Simulation summary

GGA-PBE predicts that VPtSi [F-43m] (constrained to the VNiSi lattice) has an avg. NN distance r_NN of 2.377 angstrom and an average distance from the Pt site to its 8 nearest neighbors of 2.377 angstrom.

r²SCAN predicts that Ga2PSb [P4/mmm] (constrained to the In2PSb lattice) has an avg. NN distance r_NN of 2.907 angstrom and an average distance from the Ga site to its 6 nearest neighbors of 2.914 angstrom.

r²SCAN predicts that GaAl2As3 [P3m1] (+2% biaxial (11-20) strain at constant perpendicular cell length) has an avg. NN distance r_NN of 2.481 angstrom, a minimum first-shell distance around Ga of 2.483 angstrom and a distance from Ga to its farthest first-shell neighbor of 2.503 angstrom.

GGA-PBEsol gives Pb2ZrSnO6 [Pmm2] (constrained to the Pb2TiSnO6 lattice) an avg. NN distance r_NN of 2.091 angstrom and an average distance from the Zr site to its 5 nearest neighbors of 2.012 angstrom.

GGA-PBEsol predicts that ZrTiSi4 [Amm2] (+3% biaxial (001) strain at constant perpendicular cell length) has an avg. NN distance r_NN of 2.591 angstrom, a minimum first-shell distance around Si of 2.444 angstrom and a distance from Si to its farthest first-shell neighbor of 3.121 angstrom.

GGA-PBEsol predicts that TiFeO4 [C222] (uniaxial ε_[110] = +1.5%, ε_⊥ = 0) has an avg. NN distance r_NN of 1.894 angstrom, a minimum first-shell distance around Ti of 1.923 angstrom and a distance from Ti to its farthest first-shell neighbor of 1.986 angstrom.

GGA-PBEsol gives InGaO3 [R3c] (constrained to the ScGaO3 lattice) an avg. NN distance r_NN of 1.954 angstrom and an average distance from the In site to its 6 nearest neighbors of 2.163 angstrom.

GGA-PBE gives SnGeSi2O8 [P2/m] (+3% uniaxial strain along [010], other dimensions held) an avg. NN distance r_NN of 1.857 angstrom, a minimum first-shell distance around Sn of 2.040 angstrom and a distance from Sn to its farthest first-shell neighbor of 2.112 angstrom.

GGA-PBEsol predicts that a two-dimensional structure of TiSeTe (constrained to the MoSeTe lattice) has an avg. NN distance r_NN of 2.587 angstrom, a z_max − z_min of the atomic positions of 3.529 angstrom and an average distance from the Ti site to its 6 nearest neighbors of 2.635 angstrom.

GGA-PBEsol predicts that Al4PAs3 [Pmm2] (-2.4% biaxial (001) strain at constant perpendicular cell length) has an avg. NN distance r_NN of 2.381 angstrom, a minimum first-shell distance around P of 2.346 angstrom and a distance from P to its farthest first-shell neighbor of 2.356 angstrom.

GGA-PBEsol gives Cd2Hg2Se3Te [Pm] ([100], [001] shear strain component = +6.75%) an avg. NN distance r_NN of 2.666 angstrom, a minimum first-shell distance around Se of 2.634 angstrom and a distance from Se to its farthest first-shell neighbor of 2.674 angstrom.

GGA-PBEsol predicts that MnFePtNi [Pmmm] (+4.5% shear strain between [100] and [010]) has an avg. NN distance r_NN of 2.527 angstrom, a minimum first-shell distance around Ni of 2.527 angstrom and a distance from Ni to its farthest first-shell neighbor of 2.643 angstrom.

rev-vdW-DF2 predicts that SnWSe4 [P-6m2] (constrained to the SnWS4 lattice) has an avg. NN distance r_NN of 2.611 angstrom and an average distance from the Se site to its 3 nearest neighbors of 2.611 angstrom.

GGA-PBE predicts that Ge3SSeTe [Cm] (+4.5% shear strain between [010] and [001]) has an avg. NN distance r_NN of 2.606 angstrom, a minimum first-shell distance around S of 2.504 angstrom and a distance from S to its farthest first-shell neighbor of 2.624 angstrom.

GGA-PBEsol gives Pb3Si5 [Amm2] ([001], [010] shear strain component = +1.2%) an avg. NN distance r_NN of 2.480 angstrom, a minimum first-shell distance around Si of 2.368 angstrom and a distance from Si to its farthest first-shell neighbor of 2.747 angstrom.

GGA-PBE gives LaLuAl2O6 [I-42m] (uniaxial ε_[001] = +3.6%, ε_⊥ = 0) an avg. NN distance r_NN of 2.034 angstrom, a minimum first-shell distance around Al of 1.926 angstrom and a distance from Al to its farthest first-shell neighbor of 1.959 angstrom.